Calculated properties

Y6ZnSn2 in #189
functional: r2SCAN
plasma frequency: 2.10 eV
rms Fermi velocity: 3.05 ×10⁵ m/s
resistivity times mean free path: 35.8 ×10⁻¹⁶ Ω m²
lowest plasma frequency: 1.28 eV
highest plasma frequency: 3.16 eV
resistivity times mean free path along best axis: 16.2 ×10⁻¹⁶ Ω m²

SrYPt10 in Pmmm
functional: r2SCAN
plasma frequency: 4.96 eV
rms Fermi velocity: 5.07 ×10⁵ m/s
resistivity times mean free path: 10.9 ×10⁻¹⁶ Ω m²
lowest plasma frequency: 4.32 eV
highest plasma frequency: 5.95 eV
resistivity times mean free path along best axis: 7.41 ×10⁻¹⁶ Ω m²